formula  case  theory  remark  result
zinc-blende SiGe  Au-for-Si substitution, an ordered alloy, charge -1, atom: Ge with 3 Si at 2.35 to 2.42 Å and 1 Au at 2.46 Å, 2.5 Å from the defect  r2SCAN meta-GGA  the ground state's spin is unsure  Bader charge of Ge (ground state) -0.08 e; change in the Bader charge of Ge (from the perfect crystal) 0.27 e
OH/H-terminated Ge(100)-(2×1) (one of each per dimer, all OH on the same side of the dimer row)  surface Ge atom (bonded to 3 Ge, and to Cl of the adsorbate; 1.7 Å below the adsorbate-free surface's top heavy atom) beside reacted BCl3 (split into BCl2HO (with OH from the slab, with no bond to the surface) and Cl (on Ge)), coverage 0.78 per nm²  r²SCAN on r²SCAN+rVV10 geometries  other products may be lower  Bader charge of Ge (ground state) 0.45 e; Bader charge of Ge (with the core hole, counting its charge) 0.19 e